* ordered Mg₀.₂₅Cd₀.₂₅Zn₀.₅Te₀.₂₅Se₀.₇₅ (space group Cm, #8): MGGAC average electron effective mass 0.19 m_0
* Li2ZnSnS3Se (space group P1): r2SCAN average electron effective mass 0.37 m_0
* CsRb₂As (space group Fm3̄m, #225): r2SCAN average electron effective mass 0.17 m_0
* CaSnTe₂ (space group P4/mmm, #123): revTPSS average electron effective mass 0.09 m_0
* ordered Rb₀.₅K₀.₅AsF₄ (space group C2, #5): LDA average electron effective mass 1.79 m_0
* Hg2Mg2Se3Te (space group P-4m2): TASK average electron effective mass 0.16 m_0
* HfSi₂C₃ (space group Pmm2, #25): r2SCAN average electron effective mass 0.36 m_0
* BaSr₂O₃ (space group P3̄m1, #164): PBEsol average electron effective mass 0.53 m_0
* MgGeS₂ (space group R3̄m, #166): LDA (remark: doubtful) average electron effective mass 0.29 m_0
* YAuTe₂ (space group R3̄m, #166): PBEsol average electron effective mass 0.25 m_0
* RbTlCuAuI₄ (space group C2, #5): rev-vdW-DF2 average electron effective mass 1.42 m_0
* ordered Mg₀.₄Hg₀.₂Zn₀.₄Se (space group I4̄m2, #119): MN15-L average electron effective mass 0.17 m_0
* YAgSe₂ (space group C2/m, #12): PBEsol average electron effective mass 0.94 m_0
* ordered MgSi₀.₅Ge₀.₅Se₃ (space group R3, #146): PBEsol (remark: doubtful: the gap is so narrow that the bands may be inverted) average electron effective mass 0.30 m_0
* Ag₂GeCdCl₆ (space group R3, #146): MS1 average electron effective mass 0.81 m_0
* K₂AlTlI₆ (space group R3, #146): MVS average electron effective mass 0.54 m_0
* HgBiSbF8 (space group Cm): AK13 average electron effective mass 1.84 m_0
* MgCd₄ZnS₆ (space group P3m1, #156): r2SCAN average electron effective mass 0.19 m_0
* ordered IrPTe₀.₂₅S₀.₇₅ (space group R3, #146): r2SCAN average electron effective mass 0.61 m_0
* Zn₃AsBr₃ (space group Pm, #6): r2SCAN average electron effective mass 0.21 m_0
* LaScSe3 (space group Pnma): r2SCAN average electron effective mass 0.87 m_0
* Ba₆GeO₈ (space group Fm3̄m, #225): r2SCAN average electron effective mass 0.41 m_0
* CsZn₂GaSe₄ (space group I222, #23): PBEsol average electron effective mass 0.25 m_0
* KMg₄Sb₃ (space group R3̄m, #166): AK13 average electron effective mass 0.39 m_0